{"compound": "tetragonal RuCo₂NiAl₄", "space_group": "P4/mmm, No. 123", "system": "-1.2% biaxial strain in the (100) plane", "method": "r²SCAN", "remark": "doubtful", "strain energy [meV per atom]": 3.872, "average in-plane normal stress (+ tensile, − compressive) [GPa]": -4.333}
{"compound": "orthorhombic MnFe₂CoNi", "space_group": "Fmm2, No. 42", "system": "+2% uniaxial strain along [010]", "method": "HSE12s", "calculated band-gap energy [eV]": 0.0}
{"compound": "Bi-IV", "system": "+4.5% uniaxial strain along [001]", "method": "PBEsol", "remark": "doubtful", "D(E) averaged from about 0.2 eV below to about 0.2 eV above E_F [states/eV per atom]": 0.604, "strain energy [meV per atom]": 9.781}
{"compound": "hexagonal Fe₆AlGe", "space_group": "P6̄m2, No. 187", "system": "spins ferromagnetic", "method": "PBEsol", "cell volume per atom [Å3/atom]": 12}
{"compound": "cubic PtAg₃", "space_group": "Pm3̄m, No. 221", "method": "WC", "cell volume per atom [Å3/atom]": 16}
{"compound": "trigonal Cd₂Al₂O₄Se", "space_group": "P3̄m1, No. 164", "method": "r2SCAN+D3(BJ)", "formation enthalpy [eV atom⁻¹]": -2.0}
{"compound": "tetragonal Ta₈In", "space_group": "I4/mmm, No. 139", "method": "PET-OMat-S (machine-learned potential)", "cell volume per atom [Å3/atom]": 19}
{"compound": "AsFCl2", "space_group": "Cm", "system": "at 2 GPa", "method": "r2SCAN+D3(BJ)", "remark": "doubtful: it relaxed to a cell whose proportions differ from the given one's by over 8%", "reciprocal of the direction-averaged inverse hole effective mass [mₑ]": 1.280}